Calculated properties

According to ωB97X-D3(BJ), gaseous APTES⁺ (doublet, cation of: (3-aminopropyl)triethoxysilane) has a C-Si bond distance of 1.864 Å, a minimum Si-O bond length of 1.611 Å, a longest bonded Si–O distance of 1.661 Å, a minimum C-O bond length of 1.436 Å and a longest bonded C–O distance of 1.446 Å.